DFT results

Within DFT (PBEsol), Ce₂TeS (No. 123) ((100) biaxial strain, ε = -1%) is found to have an average Fermi velocity of 1.029 10⁵ m/s, a maximum atom-resolved spin moment of 0.644 μB, a strain energy E_s of 2.155 meV/atom and a mean in-plane stress (negative in compression) of -1.360 GPa. LCO (No. 186) was studied in GW (G0W0@PBE) (remark: doubtful: differences from other cells or methods may come from unequal k-meshes, smearings or other settings), where its computed band-gap energy equals 1.96 eV. A freestanding sheet of Bi₂In₂As₃Br₃ was studied in HSE06@PBE, where its computed band-gap energy equals 0.93 eV. Within PBEsol+D3(BJ), Mg₂SnSiO₆ (No. 146) ((0001) biaxial strain, ε = +1.5%) is found to have a mean atomic volume of 10.0 Å^3/atom. In₂AuAlSb₄ (No. 115) was studied in MACE-MPA-0 (machine-learned potential), where its elastic stiffness constant C44 equals 18.12 GPa, its Hill-averaged Poisson ratio equals 0.361, its polycrystalline longitudinal sound velocity equals 3.256 km/s, its v_t (polycrystal) equals 1.519 km/s and its Θ_D (elastic) equals 159.0 K. Within DFT (PBEsol), Pt₂GeSi (No. 31) is found to have a min. optical phonon freq. at Γ (imag. as negative) of 39.72 cm^-1. BST50 (No. 123) (-2.4% strain applied along the [110] axis) was studied in DFT (PBEsol), where its avg. transverse strain ε_T equals 0.597 %. Sn₂ZrS₆ (No. 164) (lattice parameters set to Sn₂PtS₆ values) was studied in GLLB-SC (remark: doubtful), where its hole effective mass (harmonic mean over directions) equals 0.548 mₑ.